formula & symmetry & theory & result \\
\hline
YAlB2N4 & Pm & DFT (LDA) & theoretical electronic band gap 0.96 eV \\
barium strontium ruthenium oxide (BaSr$_2$Ru$_3$O$_9$) & P4/mmm & DFT-PBEsol & a-axis lattice constant 3.931 Å; c 11.83 Å; ρ 6.903 g/cc; mean nearest-neighbor separation 2.122 Å; shortest Sr–neighbor distance in the first coordination shell 2.739 Å; distance from strontium to the furthest atom in its first coordination sphere 2.780 Å \\